Relaxed structures from a DFT study of interstitial Cu at the Al core of the perfect 60° dislocation in AlAs (F-43m)

They can include metastable forms and reference structures, such as a clean host or a free molecule. Learned potentials proposed many of the starting structures, and made any amorphous part.

The defect in the dipole's cell (Al288As288Cu, charge -1), relaxed in r2SCAN:
577
Lattice="18.933 -19.7561 -0.9002 22.6942 19.7561 0.4501 0 0 16.0645" pbc="T T T"
As 24.826 -0.433 -0.241
As 23.023 -3.705 -0.015
Al 18.328 -2.872 -0.027
Al 25.334 -2.863 -0.017
As 20.882 -6.99 0.147
Al 23.191 -6.167 0.119
As 16.087 -3.747 0.068
As 30.368 -3.405 0.128
As 20.668 -16.87 0.206
Al 23.04 -16.034 0.204
As 23.205 -13.564 0.229
Al 25.565 -12.767 0.239
As 25.622 -10.274 0.212
Al 20.939 -9.452 0.212
Al 27.965 -9.431 0.245
As 27.976 -6.91 0.174
Al 16.262 -6.191 0.219
Al 30.315 -5.975 0.229
Al 16.14 -16.05 0.27
As 16.29 -13.595 0.329
Al 18.593 -12.747 0.264
As 18.634 -10.288 0.264
Al 14.061 -9.494 0.391
As 14.005 -7.065 0.397
Al 11.622 -3.01 0.425
Al 32.927 -2.765 0.402
As 11.117 -0.63 0.354
As 11.774 -10.313 0.52
Al 30.615 0.584 0.456
Al 9.458 -6.378 0.626
As 33.706 -0.377 0.55
As 40.495 -0.436 0.588
Al 36.064 0.434 0.604
As 7.137 -7.062 0.735
As 9.448 -3.993 0.754
As 36.53 2.861 0.786
Al 5.163 -2.839 0.888
Al 34.474 7.028 0.91
Al 1.229 0.449 1.044
Al 32.162 3.935 0.979
As 32.151 6.337 1.022
As 5.743 -0.424 1.081
Al 8.183 0.342 1.08
As 8.853 2.761 1.131
Al 29.84 10.28 1.113
As 29.927 3.013 1.218
Al 11.357 3.466 1.248
As 11.33 6.015 1.228
Al 27.586 7.067 1.176
As 13.672 9.461 1.238
As 27.541 9.495 1.206
As 25.33 6.177 1.312
Al 13.662 6.94 1.297
As 20.681 9.45 1.332
Al 16.021 10.278 1.304
Al 22.989 10.291 1.306
As 16.09 12.764 1.295
As 23.045 12.752 1.331
Al 18.449 13.569 1.342
Al 25.351 13.613 1.292
As 16.249 2.847 1.428
Al 25.483 3.727 1.379
As 18.411 6.156 1.371
Al 20.722 6.986 1.367
As 18.661 16.033 1.392
As 25.534 16.068 1.371
Al 21.037 16.887 1.407
As 14.413 -0.523 1.524
As 23.227 2.862 1.474
Al 18.561 3.688 1.461
Al 16.657 0.394 1.631
As 21.345 -0.438 1.717
As 28.343 -0.356 1.726
Al 23.608 0.421 1.709
As 19.515 -3.714 2.003
As 26.63 -3.637 2.037
Al 21.796 -2.876 1.963
As 24.407 -6.969 2.141
Al 19.701 -6.169 2.147
Al 14.915 -2.912 2.056
Al 28.988 -2.763 2.088
Al 19.556 -16.033 2.224
Al 22.055 -12.737 2.238
As 22.109 -10.268 2.222
Al 24.44 -9.447 2.211
As 17.419 -7.015 2.226
Al 26.735 -6.119 2.161
As 17.229 -16.9 2.262
As 19.728 -13.572 2.264
Al 15.177 -12.755 2.35
As 29.124 -10.317 2.27
Al 17.484 -9.466 2.277
As 31.481 -6.877 2.267
As 15.197 -10.312 2.383
Al 12.861 -6.265 2.422
Al 33.867 -6.132 2.395
As 12.737 -3.846 2.415
As 34.046 -3.654 2.428
Al 10.627 -9.534 2.548
Al 36.482 -2.864 2.504
As 10.601 -7.131 2.61
As 37.088 -0.451 2.609
Al 39.439 0.421 2.611
Al 32.711 0.616 2.557
Al 6.05 -6.215 2.766
Al 8.444 -3.103 2.799
Al 35.481 3.753 2.815
As 6.131 -3.779 2.873
Al 30.154 0.935 2.908
As 33.181 3.01 2.946
As 35.576 6.187 2.894
As 9.012 -0.729 3.104
As 2.298 -0.406 3.052
Al 4.677 0.445 3.086
As 5.243 2.876 3.111
Al 7.676 3.633 3.136
Al 31.019 7.113 3.05
As 30.992 9.522 3.104
Al 28.771 3.935 3.221
As 7.788 6.126 3.154
As 28.722 6.342 3.185
Al 10.161 6.911 3.218
Al 12.508 10.345 3.227
Al 26.413 10.313 3.231
As 12.663 2.735 3.287
As 14.884 6.135 3.326
Al 24.181 7.005 3.323
As 17.193 9.449 3.322
As 24.127 9.459 3.306
Al 19.525 10.273 3.34
As 26.44 12.754 3.282
Al 21.922 13.582 3.348
Al 13.13 0.269 3.433
As 26.617 2.883 3.396
Al 14.992 3.647 3.399
As 21.893 6.162 3.378
Al 17.217 6.971 3.367
As 19.592 12.741 3.351
As 22.13 16.043 3.41
Al 24.468 16.919 3.393
As 19.771 2.863 3.492
Al 22.055 3.703 3.468
As 17.881 -0.437 3.684
As 24.799 -0.435 3.746
Al 20.151 0.415 3.691
Al 27.041 0.454 3.706
As 23.021 -3.706 3.999
Al 18.329 -2.871 3.989
Al 25.33 -2.86 4.005
Al 23.19 -6.167 4.135
As 16.088 -3.745 4.084
As 20.669 -16.871 4.226
Al 23.04 -16.035 4.222
As 23.205 -13.564 4.245
As 25.622 -10.274 4.229
Al 20.938 -9.453 4.227
As 20.881 -6.991 4.162
As 27.975 -6.909 4.192
Al 16.264 -6.189 4.234
As 30.37 -3.408 4.165
Al 16.128 -16.056 4.278
As 16.286 -13.599 4.343
Al 25.565 -12.767 4.256
Al 18.589 -12.749 4.278
As 18.632 -10.29 4.279
Al 27.965 -9.43 4.262
Al 30.313 -5.974 4.252
Al 14.066 -9.489 4.406
As 14.008 -7.06 4.413
Al 11.623 -3.008 4.441
Al 32.93 -2.75 4.431
As 11.116 -0.628 4.369
As 11.78 -10.302 4.533
Al 9.459 -6.375 4.643
As 33.647 -0.373 4.588
As 40.491 -0.437 4.623
Al 36.008 0.414 4.615
As 7.138 -7.056 4.753
As 9.449 -3.99 4.77
As 36.52 2.844 4.792
Al 5.162 -2.84 4.905
Al 34.482 7.041 4.921
Al 32.151 3.951 4.993
As 32.167 6.355 5.03
As 5.742 -0.424 5.099
Al 8.183 0.342 5.097
Al 1.227 0.448 5.069
As 8.854 2.761 5.148
Al 29.841 10.287 5.135
As 11.331 6.016 5.245
Al 27.574 7.095 5.224
As 27.536 9.517 5.233
As 29.857 3.281 5.257
Al 11.358 3.467 5.264
As 25.327 6.182 5.329
Al 13.663 6.941 5.313
As 20.683 9.45 5.349
As 13.672 9.462 5.254
Al 16.021 10.283 5.321
Al 22.993 10.29 5.323
As 16.087 12.769 5.315
As 23.046 12.75 5.348
Al 25.353 13.609 5.308
As 16.252 2.848 5.445
Al 25.468 3.732 5.401
As 18.413 6.157 5.388
Al 20.726 6.985 5.383
Al 18.448 13.572 5.361
As 18.656 16.036 5.416
As 25.534 16.065 5.387
Al 21.033 16.887 5.427
As 14.414 -0.523 5.54
Al 30.27 0.892 5.516
As 23.219 2.861 5.492
Al 18.564 3.689 5.478
Al 16.657 0.394 5.647
As 21.357 -0.436 5.736
Al 23.623 0.422 5.731
As 28.214 -0.351 5.774
As 19.517 -3.711 6.019
Al 21.798 -2.875 5.979
As 26.617 -3.648 6.053
Al 14.915 -2.911 6.072
Al 28.954 -2.723 6.09
Al 19.547 -16.035 6.238
As 22.106 -10.271 6.237
Al 24.436 -9.451 6.228
As 17.422 -7.012 6.242
As 24.401 -6.974 6.157
Al 19.703 -6.167 6.163
Al 26.727 -6.125 6.178
As 17.217 -16.902 6.273
As 19.723 -13.574 6.278
Al 22.051 -12.739 6.253
As 29.123 -10.318 6.286
Al 17.487 -9.462 6.293
As 31.48 -6.881 6.285
Al 15.182 -12.747 6.364
As 15.202 -10.306 6.398
Al 12.862 -6.264 6.438
Al 33.863 -6.129 6.418
As 12.738 -3.845 6.431
As 34.033 -3.652 6.46
Al 36.466 -2.864 6.527
Al 10.629 -9.533 6.563
As 10.603 -7.129 6.626
As 37.035 -0.444 6.638
Al 39.402 0.421 6.634
Al 32.573 0.677 6.583
Al 6.05 -6.212 6.784
Al 8.445 -3.102 6.816
Al 35.492 3.768 6.816
As 6.132 -3.778 6.889
As 33.209 3.032 6.94
As 35.585 6.2 6.905
As 9.014 -0.729 7.12
As 2.296 -0.409 7.075
Al 4.676 0.444 7.105
As 5.242 2.875 7.129
Al 31.02 7.108 7.067
As 30.996 9.52 7.121
Al 7.676 3.632 7.153
As 7.787 6.126 7.17
As 28.709 6.385 7.245
Al 10.161 6.91 7.234
Al 12.508 10.343 7.244
As 12.665 2.736 7.303
Al 28.731 3.984 7.266
As 14.885 6.135 7.342
Al 24.181 7.005 7.347
As 17.193 9.452 7.338
As 24.128 9.459 7.325
Al 26.412 10.319 7.263
As 26.44 12.758 7.304
Al 13.132 0.27 7.449
As 26.588 2.921 7.433
Al 14.993 3.647 7.415
As 21.894 6.161 7.397
Al 17.218 6.972 7.383
Al 19.526 10.274 7.357
As 19.592 12.742 7.368
Al 21.923 13.582 7.365
As 22.129 16.042 7.429
Al 24.468 16.916 7.41
As 19.773 2.863 7.51
Al 22.058 3.704 7.492
As 17.883 -0.437 7.699
Al 20.154 0.415 7.708
Al 27.047 0.51 7.734
As 24.816 -0.42 7.783
As 23.023 -3.701 8.017
Al 18.33 -2.87 8.005
Al 25.332 -2.852 8.021
As 16.089 -3.745 8.1
As 20.66 -16.872 8.24
Al 23.035 -16.036 8.237
As 25.619 -10.276 8.244
Al 20.938 -9.452 8.244
As 20.882 -6.989 8.179
As 27.97 -6.914 8.207
Al 23.191 -6.164 8.151
As 30.347 -3.413 8.167
Al 16.125 -16.056 8.291
As 23.202 -13.566 8.261
Al 25.563 -12.769 8.271
Al 18.588 -12.749 8.293
As 18.633 -10.289 8.295
Al 27.962 -9.433 8.278
Al 16.265 -6.188 8.25
Al 30.305 -5.974 8.263
As 16.286 -13.599 8.358
Al 14.066 -9.49 8.421
As 14.008 -7.061 8.429
As 11.119 -0.627 8.386
As 11.78 -10.306 8.548
Al 11.624 -3.007 8.458
Al 32.887 -2.74 8.45
As 40.467 -0.434 8.641
As 33.527 -0.335 8.61
Al 35.926 0.433 8.631
Al 9.46 -6.374 8.66
As 7.14 -7.056 8.77
As 9.45 -3.989 8.787
As 36.516 2.849 8.801
Al 5.165 -2.84 8.921
Al 34.481 7.036 8.933
Al 32.178 3.93 8.983
As 32.167 6.337 9.044
As 5.747 -0.426 9.114
Al 8.187 0.341 9.113
Al 1.212 0.448 9.085
As 8.855 2.76 9.164
As 29.904 3.169 9.193
Al 29.842 10.287 9.152
Al 11.358 3.466 9.28
As 11.331 6.015 9.26
Al 13.663 6.94 9.329
Al 27.572 7.106 9.277
As 13.672 9.461 9.27
As 27.535 9.526 9.269
Al 16.02 10.284 9.338
Al 22.992 10.289 9.341
As 16.086 12.771 9.334
Al 25.354 13.609 9.328
Al 25.468 3.743 9.449
As 18.413 6.156 9.403
As 25.324 6.192 9.36
Al 20.725 6.984 9.401
As 20.684 9.449 9.365
As 23.048 12.749 9.364
Al 18.446 13.574 9.378
As 18.649 16.039 9.436
As 25.537 16.064 9.404
Al 21.026 16.886 9.444
As 16.251 2.847 9.461
As 23.219 2.865 9.52
Al 18.564 3.688 9.495
As 14.415 -0.523 9.557
Al 16.659 0.394 9.664
As 21.354 -0.434 9.755
As 28.249 -0.355 9.784
Al 23.62 0.425 9.753
As 19.517 -3.711 10.035
Al 21.798 -2.873 9.997
As 26.62 -3.645 10.07
Al 14.916 -2.912 10.089
Al 28.965 -2.742 10.115
Al 30.218 0.954 10.059
Al 24.436 -9.451 10.244
As 24.401 -6.973 10.173
Al 19.703 -6.166 10.18
Al 26.728 -6.124 10.194
As 17.207 -16.902 10.291
Al 19.541 -16.036 10.255
As 19.721 -13.574 10.295
Al 22.05 -12.74 10.269
As 22.105 -10.271 10.254
As 29.123 -10.32 10.301
Al 17.489 -9.46 10.309
As 17.422 -7.011 10.258
As 31.477 -6.881 10.298
Al 15.187 -12.743 10.38
As 15.204 -10.303 10.415
Al 33.858 -6.12 10.433
As 12.738 -3.846 10.447
Al 12.861 -6.265 10.454
As 34.016 -3.636 10.475
Al 36.453 -2.859 10.543
Al 10.629 -9.537 10.578
As 10.603 -7.132 10.642
Al 39.369 0.425 10.649
As 36.975 -0.428 10.653
Al 32.628 0.699 10.688
Al 6.051 -6.215 10.802
Al 8.446 -3.103 10.833
Al 35.515 3.781 10.83
As 6.133 -3.78 10.906
As 35.591 6.209 10.921
As 33.235 3.056 10.959
As 9.014 -0.73 11.137
As 2.301 -0.408 11.08
Al 4.679 0.444 11.117
As 5.241 2.876 11.142
Al 31.026 7.103 11.078
As 30.996 9.514 11.135
Al 7.676 3.632 11.168
As 7.787 6.125 11.185
Al 10.161 6.909 11.249
As 12.663 2.734 11.319
Al 28.839 3.884 11.288
As 28.74 6.305 11.251
As 24.125 9.464 11.346
Al 12.507 10.343 11.258
Al 26.41 10.321 11.292
As 26.44 12.76 11.327
As 26.638 2.907 11.445
Al 14.991 3.646 11.431
As 14.883 6.134 11.358
As 21.891 6.162 11.417
Al 17.216 6.97 11.398
Al 24.176 7.011 11.37
As 17.193 9.448 11.352
Al 19.525 10.271 11.371
As 19.594 12.739 11.381
Al 21.924 13.58 11.379
As 22.133 16.039 11.439
Al 24.47 16.918 11.423
Al 13.131 0.268 11.465
As 19.769 2.863 11.529
Al 22.053 3.703 11.512
As 17.883 -0.437 11.718
Al 20.154 0.415 11.726
As 24.825 -0.423 11.794
Al 27.07 0.482 11.785
As 23.023 -3.702 12.032
Al 18.33 -2.87 12.021
Al 25.333 -2.855 12.041
As 16.089 -3.745 12.117
As 20.882 -6.989 12.195
As 27.968 -6.92 12.223
Al 23.191 -6.165 12.167
As 30.337 -3.43 12.194
As 20.662 -16.871 12.253
Al 16.127 -16.054 12.314
Al 23.036 -16.036 12.252
As 23.202 -13.566 12.276
Al 25.563 -12.77 12.287
Al 18.589 -12.748 12.311
As 18.633 -10.289 12.312
As 25.619 -10.278 12.26
Al 20.938 -9.452 12.26
Al 27.961 -9.437 12.292
Al 16.265 -6.188 12.267
Al 30.302 -5.984 12.279
As 16.286 -13.597 12.376
Al 14.067 -9.488 12.437
As 14.008 -7.06 12.445
As 11.118 -0.63 12.402
Al 11.623 -3.011 12.474
Al 32.861 -2.761 12.478
As 11.781 -10.306 12.565
As 40.484 -0.437 12.63
Al 9.459 -6.379 12.676
As 33.492 -0.347 12.699
Al 35.922 0.444 12.685
As 7.139 -7.064 12.786
As 9.449 -3.993 12.803
As 36.512 2.859 12.83
Al 5.164 -2.839 12.937
Al 32.166 3.937 12.991
Al 34.485 7.037 12.951
As 5.746 -0.424 13.129
Al 8.185 0.342 13.129
Al 1.223 0.449 13.088
As 32.172 6.342 13.058
As 8.854 2.761 13.179
As 30.009 2.933 13.18
Al 29.843 10.277 13.166
Al 11.358 3.466 13.296
As 11.33 6.015 13.276
Al 13.662 6.94 13.345
Al 27.597 7.06 13.274
As 13.671 9.461 13.285
As 27.544 9.49 13.278
Al 16.02 10.28 13.35
As 16.089 12.766 13.34
Al 25.35 13.616 13.344
Al 25.482 3.735 13.439
As 18.409 6.155 13.42
As 25.332 6.185 13.37
Al 20.72 6.986 13.417
As 20.68 9.45 13.381
Al 22.988 10.292 13.359
As 23.045 12.752 13.381
Al 18.449 13.57 13.389
As 18.658 16.035 13.437
As 25.535 16.07 13.42
As 16.248 2.846 13.478
As 23.23 2.861 13.531
Al 18.559 3.688 13.511
Al 21.034 16.885 13.453
As 14.412 -0.525 13.573
Al 16.655 0.393 13.679
As 21.362 -0.434 13.772
As 28.308 -0.347 13.792
Al 23.632 0.42 13.766
Al 21.8 -2.874 14.012
As 19.518 -3.71 14.052
As 26.615 -3.662 14.084
Al 14.914 -2.914 14.105
Al 28.941 -2.713 14.123
As 24.397 -6.979 14.19
Al 19.704 -6.165 14.196
Al 26.723 -6.133 14.209
Cu 30.274 0.808 14.204
As 17.219 -16.9 14.308
Al 19.549 -16.034 14.271
As 19.723 -13.573 14.312
Al 22.051 -12.74 14.286
As 22.104 -10.273 14.27
As 29.123 -10.319 14.318
Al 17.491 -9.458 14.326
Al 24.434 -9.454 14.26
As 17.423 -7.009 14.275
As 31.481 -6.883 14.313
Al 15.193 -12.735 14.399
As 15.206 -10.298 14.432
Al 33.866 -6.138 14.443
Al 12.859 -6.269 14.47
As 12.736 -3.85 14.464
As 34.043 -3.661 14.468
Al 10.625 -9.545 14.595
Al 36.478 -2.868 14.55
As 37.061 -0.447 14.635
Al 39.423 0.422 14.646
As 10.6 -7.139 14.659
Al 32.654 0.787 14.725
Al 6.05 -6.215 14.815
Al 8.445 -3.103 14.848
As 6.132 -3.779 14.921
Al 35.532 3.8 14.863
As 35.595 6.224 14.945
As 33.239 3.124 14.992
As 2.3 -0.405 15.094
Al 4.678 0.445 15.132
Al 31.021 7.087 15.088
As 9.013 -0.73 15.153
As 5.242 2.877 15.158
Al 7.676 3.632 15.184
Al 28.859 3.789 15.183
As 7.787 6.126 15.201
As 28.756 6.229 15.247
As 30.992 9.5 15.152
As 12.662 2.734 15.336
Al 10.161 6.91 15.266
Al 12.508 10.341 15.275
Al 26.41 10.319 15.287
As 26.439 12.758 15.334
As 26.636 2.896 15.445
Al 14.989 3.646 15.447
As 14.882 6.134 15.374
As 21.89 6.161 15.428
Al 17.215 6.971 15.414
Al 24.177 7.005 15.376
As 17.192 9.449 15.368
As 24.125 9.46 15.358
Al 19.523 10.273 15.388
As 19.592 12.74 15.396
Al 21.922 13.583 15.396
Al 24.469 16.921 15.44
Al 13.129 0.268 15.481
As 19.77 2.862 15.541
Al 22.055 3.703 15.519
As 22.132 16.042 15.454
As 17.879 -0.439 15.731
Al 20.149 0.414 15.737
Al 27.062 0.475 15.696
